Simulation summary

CdBiSbTe in R3m
functional: DFT-r2SCAN
computed band gap Eg: 0.35 eV

rock-salt TiN in Fm-3m, +0.5% biaxial strain in the (001) plane
functional: r2SCAN+D3(BJ)
computed band gap Eg: 0.00 eV
experimental value: unstrained TiN (rock-salt (B1), Fm-3m): band gap = 0 eV (a metal, no gap)